Calculated properties

At the HSE06 hybrid DFT level, MgCu$_{2}$GeSe$_{4}$ (space group I-42m) shows a unit-cell edge length a of 5.741 Å, a lattice constant c of 11.12 Å, a calculated density of 4.894 g/cm^3, an average nearest-neighbour interatomic distance of 2.424 Å and a shortest interatomic distance d$_{min}$ of 2.385 Å. According to r2SCAN meta-GGA, Co substituting for Cu in Cu3TaS3Te (space group R3m) (1 in 12) has a unit-cell edge length a of 8.039 Å, a lattice constant c of 9.403 Å, an average distance from the dopant site to its 6 nearest neighbors of 2.540 Å and a per-atom volume change ΔV/V$_{0}$ of -0.244 %. At the HSE06 hybrid DFT level, Cs2In2As2O (space group C2/m) shows a unit-cell edge length a of 13.18 Å, a b of 4.362 Å, a lattice constant c of 8.592 Å, a calculated density of 5.173 g/cm^3, an average nearest-neighbour interatomic distance of 2.595 Å and a conventional unit cell angle β of 120.7 degrees. According to r2SCAN meta-GGA, a Nb-on-Mo substitution in α-molybdenum diboride (space group P6/mmm) (x_Nb = 12.5%) has a unit-cell edge length a of 3.030 Å, a lattice constant c of 3.327 Å, an average distance from the dopant site to its 12 nearest neighbors of 2.422 Å and a per-atom volume change ΔV/V$_{0}$ of 0.669 %.